bare ruthenium(0001), (2,4-dimethylpentadienyl)(ethylcyclopentadienyl)ruthenium adsorbed on a full inhibitor layer of trimethoxy(propyl)silane (bound by Si(nPr)(OMe)3 → SiC6H15O3* + ½ H2; 1.9 per nm²), less one molecule per cell,, slab cell with a surface area of 1.57 nm² / r2SCAN+rVV10 / shortest distance from the molecule's C to the surface's Ru: 2.36 Å / height of the precursor's Ru relative to the undisturbed layer's topmost non-H atom: -0.9 Å / net Bader charge of the adsorbed molecule: -0.12 e